Computed values

DFT-PBEsol gives CoTiSi [No. 189] a formation energy of -0.86 eV/atom.
MACE-MPA-0 (machine-learned potential) gives TiCdO2Se [No. 123] a formation energy of -1.70 eV/atom.
PET-OMAD-S (machine-learned potential) predicts that SbZn3 [Pm-3m] has a formation energy of 0.16 eV/atom.
DFT-PBE gives cubic double perovskite Pb2ScSbO6 a formation energy of -1.81 eV/atom.
PET-OMAD-S (machine-learned potential) predicts that ZnPbSe2 [No. 166] has a formation energy of -0.45 eV/atom.
DFT (LDA) predicts that hexagonal FeGe [P6/mmm] has a formation energy of -0.15 eV/atom.
SevenNet-0 (machine-learned potential) predicts that LiNO3 [No. 167] has a formation energy of -1.02 eV/atom. When it is measured, the formation enthalpy is -482.33 kJ/mol (298 K).
r2SCAN+D3(BJ)-ATM predicts that In3GaPSb2As [No. 6] has a formation energy of -0.27 eV/atom.
MACE-MPA-0 (machine-learned potential) gives Co3Ti3Ge2Si [No. 189] a formation energy of -0.68 eV/atom.
DFT-PBEsol predicts that Al9NbTaTi [No. 42] (remark: doubtful: it includes the strain energy of another functional's geometry) has a formation energy of -0.39 eV/atom.
PET-OMat-S (machine-learned potential) predicts that Cr2GdGe2 [No. 139] has a formation energy of -0.33 eV/atom.
optB88-vdW gives WHfSTe3 [P3m1] a formation energy of -0.64 eV/atom.
DFT (LDA) predicts that BiSb3Se2Te4 [R3m] has a formation energy of -0.16 eV/atom.
SevenNet-l3i5+D3(BJ) (machine-learned potential) predicts that Pb8CaBa7O24 [No. 221] has a formation energy of -1.76 eV/atom.
rev-vdW-DF2 predicts that CaSnZnO3 [P4mm] has a formation energy of -1.81 eV/atom.
DFT-PBEsol predicts that MgKP [No. 129] has a formation energy of -0.67 eV/atom.